Formula & Space group & Case & Functional & Remark & Result \\
\hline
AgCuPdAl & F-43m & - & PBEsol & - & density of electronic states g(E) within roughly 0.2 eV on either side of the Fermi level 0.323 states/eV per atom; ⟨vF⟩ 10.80 10⁵ m/s; Voigt–Reuss–Hill shear modulus 31.91 GPa; Young's modulus (Voigt–Reuss–Hill average) 89.56 GPa; c11 160.1 GPa; c12 151.7 GPa \\
AsGaPTl & No. 160 & constrained to the InGaPAs lattice & LDA & doubtful & density of electronic states g(E) within roughly 0.2 eV on either side of the Fermi level 0.038 states/eV per atom \\
AgCu3Zr2 & No. 156 & constrained to the Ti2AgCu3 lattice & WC & - & density of electronic states g(E) within roughly 0.2 eV on either side of the Fermi level 0.524 states/eV per atom \\
C3Ti4 & No. 160 & uniaxial strain ε = +1% along [0001] & PBEsol & - & density of electronic states g(E) within roughly 0.2 eV on either side of the Fermi level 0.393 states/eV per atom; strain-induced change in total energy 0.901 meV atom⁻¹; uniaxial stress (tension positive) 2.675 GPa \\